PET-MAD-S 1.6 (machine-learned potential) run on SnGe₅Si₂ [Pm], neutral antisite Si on the Sn sublattice, 32-atom cell, chemical potentials of the pure elements finished: E_form = -0.32 eV
DFT-PBEsol run on MgGa2GeN4 [I-42m] finished: V/N = 11.6 Å³ per atom
PBEsol+DMFT run on TiMnIrGe [F4̄3m], (110) slab, slab thickness = 8.4 Å finished: maximum dynamically screened moment of a d shell in the paramagnetic state = 2.931 μ_B, maximum equal-time d-shell moment = 3.222 μ_B
DFT-HSE06 run on InGa₅AlSb₇ [Cm], Sn substituting for Sb (site 4 of 7), site fraction 1/21 (remark: doubtful: it includes the strain energy of another functional's geometry) finished: substitutional energy = 0.94 eV
DFT-r2SCAN run on HfNb₂Si₂C₅ [Cm] finished: electronic DOS in a window of about ±0.4 eV centered on the Fermi energy = 0.319 states/eV per atom
r2SCAN+D3(BJ) run on TiPt2Se3Te3 [P3m1], Cl substituting for Te (site 3 of 3), 1 in 12 finished: substitutional energy = -0.07 eV
TM run on TaWMo₂Se₈ [Cm], Nb substituting for Mo (site 1 of 2), site fraction 1/4 (remark: doubtful: it includes the strain energy of another functional's geometry) finished: substitutional energy = -0.53 eV
DFT-r2SCAN run on Pd₇Pb₈ [P2/m] finished: electronic DOS in a window of about ±0.4 eV centered on the Fermi energy = 0.468 states/eV per atom